r2SCAN gives AgAl4Cu (P4/mmm) (in the AgCuGa4 lattice) a density of states within about 0.2 eV of the Fermi level of 0.233 states/eV per atom. HSE06 gives CuLa2Sr (P4mm) a density of states within about 0.2 eV of the Fermi level of 0.961 states/eV per atom and a mean Fermi velocity of 2.794 10⁵ m/s. WC predicts that Ti5Te (Cmmm) has a density of states within about 0.2 eV of the Fermi level of 1.335 states/eV per atom. r2SCAN+rVV10 gives Al3CuIrMo3 (P3m1) (remark: doubtful: the average over energy may be far from the value at the Fermi level itself, and can even change the other way) a density of states within about 0.2 eV of the Fermi level of 0.454 states/eV per atom. PBEsol gives NNiSiSr (P4/nmm) (in the SrNiGeN lattice) (remark: doubtful) a density of states within about 0.2 eV of the Fermi level of 0.304 states/eV per atom. AM05 gives InCu (P63/mmc) (at 20 GPa) a density of states within about 0.2 eV of the Fermi level of 0.394 states/eV per atom and a mean Fermi velocity of 10.97 10⁵ m/s. PBEsol gives MoScV4 (F-43m) (remark: doubtful: the average over energy may be far from the value at the Fermi level itself, and can even change the other way) a density of states within about 0.2 eV of the Fermi level of 1.847 states/eV per atom. vdW-DF3-opt1 gives CHf2N2Ta (I4mm) a density of states within about 0.2 eV of the Fermi level of 0.268 states/eV per atom.